Q: What does DD-PBE0 on HSE06 geometries give for a substitutional manganese impurity in c-Si (defect charge -2, electron spin 5/2, local symmetry close to Td)?
A: The total manganese spin population is 4.30 electrons and the total silicon spin population is 0.70 electrons.

Q: What does HSE06 give for a manganese substitutional on zinc in wurtzite ZnO (P6_3mc, no. 186) (q = +2, S = 3/2, approximate Cs symmetry)?
A: The total manganese spin population is 2.87 electrons, the total oxygen spin population is 0.09 electrons and the total zinc spin population is 0.04 electrons.